{"formula": "CsAgAu2Se2", "sg": "C2/m", "case": "-1.6% biaxial strain in the (001) plane", "xc": "MS1", "theoretical direct band gap [eV]": 2.153}
{"formula": "NbCo2Al5", "sg": "I4/mmm", "xc": "PET-OMat-S (machine-learned potential)", "remark": "without LO-TO splitting", "highest phonon wavenumber at q = 0 (without LO–TO splitting) [cm⁻¹]": 382}